Simulation summary

According to r2SCAN+rVV10, MoF6 adsorbed on bare InP(110) (coverage 0.68 per nm², intact) has a shortest Mo_ads–P_surf bond distance of 2.72 angstrom and a maximum change in Mo–F bond length upon adsorption of 0.131 angstrom.